amorphous HfO2 surface at a coverage of 6.7 F atoms per nm², surface Hf atom (bonded to 3 F and 3 O, and to Cl of the adsorbate; 2.6 Å below the adsorbate-free surface's top heavy atom) beside intact adsorbed TiCl4, coverage 0.84 per nm² by r2SCAN ΔSCF on r2SCAN+rVV10 geometries (remark: its lab check passed, but had no case like this; one small patch, and a learned potential made the glass; the surface is metastable, as it has a lower form; a bond of the surface opens; less sure for a transition metal in a compound) => core-level Hf 4f7/2 binding-energy shift (relative to the substrate's own line) 0.36 eV, initial-state part of the Hf 4f7/2 shift (relative to the substrate's own line) 0.10 eV, final-state (screening) part of the Hf 4f7/2 shift (relative to the substrate's own line) 0.26 eV
WN (Pm-3m), Ca on W's site by optB86b-vdW on r2SCAN geometries (remark: not checked against measurements) => solution energy (against bulk Ca and bulk W) 2.39 eV
hydroxylated α-Al2O3(0001), with 5.1 terminal OH and 5.1 bridging OH per nm², reaction O-H* + WF6 → O-WF5* + HF (first ligand exchange), 1.37 nm² cell by r2SCAN+rVV10 => zero-point correction to the activation barrier (from the adsorbed state) -0.11 eV, zero-point correction to the transition-state energy (relative to the separated reactants) -0.04 eV, zero-point correction to the adsorption energy before reaction 0.07 eV, zero-point correction to the reaction energy (from the separated reactants to the separated products) -0.06 eV
individual Cu adatom at the Re(0001) B-step with triangular microfacets by transition-state theory on r2SCAN+rVV10 (remark: this method missed its lab check on barriers) => rate per path of descending the step by a hop (25 °C) 3.9e+06 s⁻¹, rate per path of descending the step by a hop (100 °C) 5.4e+07 s⁻¹, rate per path of descending the step by a hop (250 °C) 1.1e+09 s⁻¹, rate per path of descending the step by a hop (400 °C) 5.6e+09 s⁻¹
rutile-structured TiO2 with Ti-site co-substitution of 2 Sc and 1 W per 16-f.u. supercell, lowest arrangement found, stress-free, space group Cm, the ideal rutile cell's axes a ≤ b by PBEsol on r2SCAN+rVV10 geometries (remark: this method missed its lab check; the rutile cell can't hold a distortion that may lower it) => optical permittivity along a 6.88, optical permittivity along b 6.88, optical permittivity along c 8.10
reaction Rh(acac)(cod)* + O* → Rh(CH3C(O)CHC(CH2)O)(cod)* + OH* on Rh(111) precovered with 5.1 O per nm², 1.57 nm² cell, acac: acetylacetonate, cod: 1,5-cyclooctadiene by RPBE//rev-vdW-DF2 => activation barrier from the separately adsorbed reactants 0.72 eV
fluorinated (-111) facet of m-ZrO2 carrying 18.0 F per square nanometre, reaction Zr* + 4 F* + 3 NH3(g) → Zr vacancy + ZrF(NH2)3(g) + 3 HF(g) at a top Zr atom (originally bonded to 6 F; already out on the surface, 6.4 Å from its lattice site), in a rebuilt form of the surface, 1.33 nm² cell by RPBE//r2SCAN+rVV10 (remark: r2SCAN+rVV10 missed its lab check on which materials etch; the surface has many rebuilt forms, and lower ones may exist; the surface is metastable, as it has a lower form) => overall reaction energy per atom removed 4.76 eV
reaction Hf(CH3O)(MeCp)(CH3)* → Hf(CH3O)(MeCp)* + CH3* on Hf/N-terminated HfN(100) by harmonic transition-state theory on r2SCAN+rVV10//rev-vdW-DF2 (remark: the same calculation in rev-vdW-DF2 missed its lab check on barriers; the saddle has no imaginary mode on a rigid slab) => log10 of the forward rate constant in s⁻¹ (200 °C) 5.6, log10 of the forward rate constant in s⁻¹ (300 °C) 6.9, log10 of the forward rate constant in s⁻¹ (400 °C) 7.7, log10 of the backward rate constant in s⁻¹ (300 °C, per site at unit coverages) 6.8
homogeneous gas reaction in which SiHCl3 and SnCl4 swap ligands to yield SiCl4 and SnHCl3 by transition-state theory with Eckart tunneling on CCSD(T)//ωB97X-D3(BJ) (remark: not checked against measurements; its basis overbinds saddles with such heavy atoms, so the barrier is probably too low) => log10 of the rate constant in cm³ molecule⁻¹ s⁻¹ (100 °C, high-pressure limit) -36.5, log10 of the rate constant in cm³ molecule⁻¹ s⁻¹ (200 °C, high-pressure limit) -32.0, log10 of the rate constant in cm³ molecule⁻¹ s⁻¹ (300 °C, high-pressure limit) -29.0, log10 of the rate constant in cm³ molecule⁻¹ s⁻¹ (400 °C, high-pressure limit) -26.9
the gas-phase dissociative electron attachment e⁻ + FeCp(OH) → Fe(OH)⁻ + Cp by CCSD(T)//ωB97X-D3(BJ) (remark: not checked against measurements) => thermochemical threshold energy at 0 K 2.61 eV
TiTaN2 (I41/amd), Ge migration by the vacancy mechanism, an ordered alloy, on N's site, paired with a vacancy of N by optB86b-vdW on r2SCAN geometries (remark: the same calculation in r2SCAN missed its lab check) => activation energy of diffusion at a fixed vacancy concentration 2.19 eV
the gas-phase protolysis Ni(dmap)2 + CH3OH → Ni(CH3O)(dmap) + Hdmap, Hdmap: 1-dimethylamino-2-propanol, dmap: 1-dimethylamino-2-propoxide by PW6B95-D3(BJ)//ωB97X-D3(BJ) (ωB97X-V for some structures) (remark: the same calculation in ωB97M-V missed its lab check on activation energies; the saddle lies below the separated products) => activation enthalpy at 298 K (from separated reactants, triplet path) -28.9 kJ/mol